Si$_2$P$_2$O in Cmc2$_1$; GGA-PBEsol; computed band gap: 1.23 eV
SiO$_2$ in P6$_3$22, (0001) plane strained biaxially by +1.2%; HSE06@PBE; computed band gap: 7.20 eV [observed: unstrained SiO2 (phase not stated): band gap = 9.0 eV (indirect)]